DFT results

Fe1 Mn2(110) surface in C2/m (11.7 Å film) was studied in DFT (PBEsol) (remark: doubtful), where its vacuum work function equals 4.16 eV.
Within GAM, Fe1 Sb1 Zr1(11-20) surface in P6₃mc (10.8 Å film) is found to have a vacuum work function of 3.82 eV.
The (110) surface of ScIrCoGa in F-43m (6.4 Å film) was studied in DFT (LDA), where its vacuum work function equals 4.11 eV.
The (110) surface of Fe5Sb4 in I4/m (19.6 Å film) was studied in DFT (PBEsol), where its vacuum work function equals 4.51 eV.
Within DFT (r2SCAN), the (100) surface of YPd2Sn2 in P4/nmm (4.4 Å film) is found to have a vacuum work function of 4.11 eV.
Mo1 Ru2 Ti3(101) surface in P4/mmm (11.6 Å film) was studied in hybrid DFT (HSE06), where its vacuum work function equals 3.74 eV.
Within DFT (PBEsol), Ag1 Ga2 Pt2(101) surface in P4/mbm (10.5 Å film) is found to have a vacuum work function of 4.63 eV.
A slab model of the (110) surface of C1 Ta1 Zr1 (about 9 Å thick (on the ordered crystal's own axes)) was studied in DFT (r2SCAN), where its vacuum work function equals 2.92 eV.
Within DFT (PBEsol), a slab model of the (110) surface of C5 Ti6 (about 9 Å thick, with Zr for the outermost Ti) is found to have a vacuum work function of 2.39 eV.
A sheet of WReS3Se in Cm (1 layer) was studied in rVV10 (remark: doubtful), where its vacuum work function equals 4.25 eV.
Pd4 Si4 Sr1(100) surface in I4/m (8.3 Å film) was studied in hybrid DFT (HSE06), where its vacuum work function equals 4.21 eV.
Within DFT (r2SCAN), the (001) surface of Sc2N in I41/amd (7.1 Å film) is found to have a vacuum work function of 2.85 eV.
Within optPBE-vdW, a (100) film of BaAg2Ge2 (about 9 Å thick) is found to have a vacuum work function of 3.89 eV.
Cu4 Ga1 Pd7(10-10) surface in P-3m1 (3.7 Å film) was studied in DFT (r2SCAN), where its vacuum work function equals 4.70 eV.
Within HISS, Pd5 Sn2(010) surface in Ibam (12.5 Å film) is found to have a vacuum work function of 4.38 eV.
The (101) surface of Ba9In4 in I4/m (16.2 Å film) was studied in HISS, where its vacuum work function equals 2.23 eV.
Within DFT (PBEsol), In2 Pd4 Ti3(0001) surface in P-3m1 (8.5 Å film) is found to have a vacuum work function of 3.71 eV.
Within DFT (r2SCAN), Co2 Fe3 Mn2(110) surface in C2/m (3.8 Å film) is found to have a vacuum work function of 4.17 eV.
Within DFT (r2SCAN), Hf2 S3(11-20) surface in R-3 (6.1 Å film) is found to have a vacuum work function of 4.57 eV.
Within hybrid DFT (HSE06), Mo2 Ni1 W3(010) surface in Amm2 (6.4 Å film) is found to have a vacuum work function of 4.15 eV.
Within r²SCAN+SOC, Au2 Cu2 Pd1 Zn2(001) surface in C2/m (18.8 Å film) is found to have a vacuum work function of 4.62 eV.
Within hybrid DFT (HSE06), a slab model of the (110) surface of Ba1 Cd1 (about 9 Å thick, with Y for the outermost Ba) is found to have a vacuum work function of 3.36 eV.
Within DFT (LDA), the (110) surface of Ni3Te2Se4 in C2/m (3.6 Å film) is found to have a vacuum work function of 4.83 eV.
Within hybrid DFT (HSE06), a slab model of the (100) surface of Cu1 Pd2 Sc1 (about 10 Å thick ({110} on the underlying tetragonal axes)) is found to have a vacuum work function of 3.75 eV.